Computed values

According to MS-B86bl, Fe₂Pt₂Ni₅ (C2/m, No. 12) has a net moment of 1.13 μB/atom.